Computed values

H_i near the SiO$_{2}$/4H-SiC(1$\bar{1}$00) interface, depth of 1.8 Å in amorphous SiO$_{2}$ from interface 2, 1 O neighbor(s) in charge state +1, 1 O neighbor(s) in charge state -1 | HISS (remark: one site in one model; shallow levels aren't counted; involves a charge that breaks a bond of the interface's own; the H stays a proton, with its electrons on the stack's own atoms) | stable charge with the Fermi level at the VBM of 4H-SiC 1 e | stable charge with the Fermi level at the CBM of 4H-SiC -1 e